Simulation summary

We ran PBEsol ΔSCF on r2SCAN geometries on a Se_O center in monoclinic IGZO (InGaZnO4) (P2/m, No. 10) (Ga and Zn ordered in rows, charge 0, on the O site with 1 Ga at 1.94 Å and 3 In at 2.21 to 2.23 Å, atom: In with 5 O at 2.11 to 2.29 Å and 1 Se at 2.52 Å, 2.5 Å from the defect) (remark: such values missed their lab check, which had only other elements) and found that its core-level In 3d binding-energy shift (relative to the same site in the perfect crystal) is -0.01 eV and its core-level In 3d binding-energy shift (relative to the mean over In's sites in the perfect crystal) is 0.01 eV. When an In atom (with a share of the trapped electrons; neighbours O at 2.12, 2.19, 2.39 and 2.42 Å; nearest metal In at 3.10 Å; 1.85 Å from the defect) at an O vacancy (charge 0; the missing O was bonded to 3 In; nearest metals In at 1.8 Å, In at 1.9 Å, In at 2.5 Å, In at 3.2 Å and Zn at 3.5 Å) in a-InGaZnO (In:Ga:Zn = 2:1:2) is calculated with LAK ΔSCF on r2SCAN geometries (remark: not checked against measurements; a learned potential made the glass), the core-level In 3d binding-energy shift (relative to its element's mean in the defect-free film) is -0.51 eV.